When N* on Rh(111) (most favorable site, 1.8 N atoms nm⁻²) is calculated with rev-vdW-DF2, the vibrational frequency of N in the fixed host (lowest of three modes) is 468 cm⁻¹, the vibrational frequency of N in the fixed host (middle of three modes) is 471 cm⁻¹ and the vibrational frequency of N in the fixed host (highest of three modes) is 525 cm⁻¹.
We ran DFT-r2SCAN on an extra N atom in amorphous Ru50Ta50 (in one cell, at the highest saddle of the easiest endless path, with nearby atoms Ru 2.02, Ta 2.03, Ru 2.06, Ta 2.12, Ta 2.21, Ta 2.57 Å away) (remark: a learned potential made the glass; no mode is imaginary here, as the unstable one also moves the host) and found that its vibrational frequency of N in the fixed host (lowest of three modes) is 230 cm⁻¹, its vibrational frequency of N in the fixed host (middle of three modes) is 595 cm⁻¹ and its vibrational frequency of N in the fixed host (highest of three modes) is 679 cm⁻¹.
We ran rev-vdW-DF2 on N absorbed interstitially just under the (111) surface of Pt (nitrogen overlayer of 4.2 atoms/nm² (2 per cell), most loosely bound atom at its most stable interstitial site within a depth of 2.15 Å, others left adsorbed) and found that its vibrational frequency of N in the fixed host (lowest of three modes) is 491 cm⁻¹, its vibrational frequency of N in the fixed host (middle of three modes) is 661 cm⁻¹ and its vibrational frequency of N in the fixed host (highest of three modes) is 664 cm⁻¹.
We ran rev-vdW-DF2 on subsurface interstitial N under the Ir(111) surface (the most weakly bound atom of an adsorbed layer of 5.2 N atoms/nm² (3 per cell), with the others left on the surface, most stable site up to 2.15 Å deep) and found that its vibrational frequency of N in the fixed host (lowest of three modes) is 659 cm⁻¹, its vibrational frequency of N in the fixed host (middle of three modes) is 672 cm⁻¹ and its vibrational frequency of N in the fixed host (highest of three modes) is 744 cm⁻¹.
We ran rev-vdW-DF2 on subsurface interstitial N under the Ni/Si-terminated NiSi(111) surface (axes b < a < c, the most weakly bound atom of an adsorbed layer of 10.4 N atoms/nm² (8 per cell), with the others left on the surface, most stable site 2.15 to 4.3 Å deep) and found that its vibrational frequency of N in the fixed host (lowest of three modes) is 354 cm⁻¹, its vibrational frequency of N in the fixed host (middle of three modes) is 509 cm⁻¹ and its vibrational frequency of N in the fixed host (highest of three modes) is 744 cm⁻¹.
When the N in-diffusion saddle point for the Al termination of RuAl(100) (weakest-bound atom of a 5.6 atoms/nm² N adlayer (4 per supercell), between its preferred adsorption site and its preferred subsurface site in the top 2.15 Å, others still adsorbed) is calculated with rev-vdW-DF2 (remark: the saddle leads to a state with another adatom moved), the vibrational frequency of N in the fixed host (higher of two modes across the path) is 727 cm⁻¹.
When the TS for N penetration into the Al/Sc-terminated Al3Sc(111) surface (weakest-bound atom of a 4.6 atoms/nm² N adlayer (4 per supercell), between its preferred adsorption site and its preferred subsurface site in the top 2.15 Å, others still adsorbed) is calculated with rev-vdW-DF2, the vibrational frequency of N in the fixed host (lower of two modes across the path) is 493 cm⁻¹ and the vibrational frequency of N in the fixed host (higher of two modes across the path) is 634 cm⁻¹.